Q: What does PBE give for Sc₂AlN₃ (C2/m, #12) (C2/m-ordered, unlike-pair fraction 39%) (remark: doubtful: it includes the strain energy of another functional's geometry)?
A: The formation energy is -1.6 eV/atom.

Q: What does PBE give for Ga5Al3As8 (P3m1) (P3m1 order with 38% unlike pairs)?
A: The formation energy is -0.4 eV/atom.